Compound  Symmetry  Case  experiment  Theory  Remark  Result
ordered BeCd0.5Zn0.5SeS  C2, No. 5  -  -  PET-MAD-S 1.6 (machine-learned potential)  -  bulk modulus 72 GPa
Hf5TiS6  P-62m, No. 189  -  -  HSE06  -  volume 16.7 Å³/atom
MgPt2Ni  C2/m, No. 12  -  -  rev-vdW-DF2  -  density of states within about 0.4 eV of the Fermi level 0.886 states/eV per atom; spin polarisation near the Fermi level -15.35 %; largest spin moment on one atom 0.405 μB
BaSrBiTaO6  Cm, No. 8  -  -  PBEsol  without LO-TO splitting  top optical phonon 752 cm-1
RuRh2Al3  P4/mmm  -  -  PBEsol  -  density of states within about 0.2 eV of the Fermi level 0.270 states/eV per atom; shear modulus (Hill average) 122.9 GPa; Young's modulus (Hill average) 309.6 GPa; elastic constant C11 376.6 GPa; elastic constant C12 131.5 GPa; elastic constant C13 134.1 GPa
BaSrIrNiO6  F-43m  -  -  rMGGAC  -  net moment 0.50 μB/atom
ordered Al0.5Ga0.5AsO4  I-4m2, No. 119  -  -  DD-r2SCANH  -  theoretical band gap 5.72 eV
Ca3S2Te  P-3m1, No. 164  -  -  r2SCAN+D4  -  mean electron mass 0.40 m_e
cadmium oxide (CdO)  P6_3/mmc, No. 194  -  CdO (Fm-3m): Debye temperature = 450 K  PBEsol  -  longitudinal speed of sound in a polycrystal 4.635 km/s; transverse speed of sound in a polycrystal 1.873 km/s; elastic Debye temperature 254.4 K
K6B2AsP3  P1, No. 1  -  -  PBEsol  -  volume 28.6 Å³/atom
MgZn5S5Se  P3m1, No. 156  in the CdZn5S5Se lattice  -  PBEsol+D3  -  theoretical band gap 1.70 eV
ordered Cs0.5Rb0.5PbI3  Pmn2_1, No. 31  -  -  r²SCAN  -  energy of formation -1.34 eV/atom
CaMg2Au2  I4/mmm, No. 139  -  -  r²SCAN  -  density of states within about 0.2 eV of the Fermi level 0.420 states/eV per atom
BeIn2SnAs2P2  C2, No. 5  -  -  HSE06  -  theoretical smallest direct gap 1.284 eV
Ti4WRu3  P4/mmm, No. 123  -  -  SevenNet-l3i5 (machine-learned potential)  without LO-TO splitting  top optical phonon 307 cm-1
SrMg2La  P4/mmm, No. 123  -  -  BLYP  -  theoretical band gap 0.00 eV
Ta3GaC  Cmcm, No. 63  -  -  OFR2  doubtful: it includes the strain energy of another functional's geometry  energy of formation -0.54 eV/atom
ordered Zr0.5Ti0.5Fe2  F-43m, No. 216  -  -  AM05  doubtful  density of states within about 0.2 eV of the Fermi level 1.066 states/eV per atom; spin polarisation near the Fermi level -14.35 %; largest spin moment on one atom 1.680 μB
Ba2AgO4  I4/mmm, No. 139  -  -  SevenNet-l3i5 (machine-learned potential)  -  lowest optical phonon at the zone centre (negative if imaginary) 66.30 cm⁻¹
ordered Ba0.25Sr0.75CdIn  Pm, No. 6  -  -  PBEsol  -  energy of formation -0.44 eV/atom
AgZn2GaS4  I-42m, No. 121  -  -  r²SCAN  -  energy of formation -0.82 eV/atom
MgCd2Te3  Cmc2_1, No. 36  -  -  CAM-B3LYP  without LO-TO splitting  top optical phonon 249 cm-1
CoZn2  P-3m1, No. 164  -  -  PET-OMat-S (machine-learned potential)  -  elastic constant C44 20.57 GPa; Poisson's ratio (Hill average) 0.369; longitudinal speed of sound in a polycrystal 4.268 km/s; transverse speed of sound in a polycrystal 1.944 km/s; elastic Debye temperature 276.9 K
MgAuIn  F-43m, No. 216  -  -  LDA+SOC  -  density of states within about 0.2 eV of the Fermi level 0.395 states/eV per atom; mean Fermi velocity 10.37 10⁵ m/s